Crystal  Symmetry  Method  Volume [Å³ per atom]
InSn2  I4/mmm, #139  MACE-MPA-0 (machine-learned potential)  27.6
MoW2Al3O12  C2/m, #12  DFT-PBEsol  10.0